First-principles data

PBE run on PtAu (P4/mmm) (remark: doubtful: it includes the strain energy of another functional's geometry) finished: enthalpy of mixing ΔH_mix with respect to pure Fm-3m platinum and Fm-3m gold = 94.29 meV per atom
PBE run on orthorhombic PtSi (Pnma), (010) surface, 3.6 Å film (remark: doubtful) finished: DOS near E_F (about ±0.4 eV) = 0.535 states/eV per atom
PBEsol run on LiAlSi (P4/nmm) finished: DOS near E_F (about ±0.4 eV) = 0.187 states/eV per atom
PBEsol run on LiCuIn2Se4 (I-4) finished: cell length a = 5.831 angstrom, cell parameter along the c axis = 11.72 angstrom
PBE run on MgSnBr6, two-dimensional crystal finished: E_vac − E_CBM = 5.2 eV
PBE0@PBE run on skippenite (Bi2Se2Te) (R-3m), sheet, 1 layer finished: E_vac − E_VBM = 6.6 eV
PBEsol run on Ga8Se5TeS2, sheet (remark: doubtful) finished: E_vac − E_CBM = 3.8 eV
PBEsol run on Na2Cd3S4 (P-43m), neutral Na vacancy (site 1 of 2), 36-atom cell finished: theoretical widest band gap in the vicinity of the Fermi level = 1.307 eV, theoretical energy separation between the highest filled and lowest empty states = 0.000 eV